We ran r2SCAN+rVV10 on a gain peak (mostly the O-H stretch of hydrogen-bonded OH bonded to Si; the lower in wavenumber of 2 such) in the infrared difference spectrum (after less before, reacting groups only, field normal to the surface, 20 cm-1 line width) of the step Ru(chd)(CO)3 → Ru(chd)(CO)2* + CO (chd = 1,3-cyclohexadiene) on α-cristobalite SiO2(101) with 4.9 single silanols per nm² (1.6 nm² cell) (remark: not checked against measurements; the product may have lower forms) and found that its IR intensity gain per cell, expressed as a single line of equal peak height is 150 km/mol.